1. HoNiC$_2$ in Amm2: DFT (r2SCAN) bulk modulus 174 GPa
2. NaLiAu$_4$ in F-43m: DFT (r2SCAN) bulk modulus 87 GPa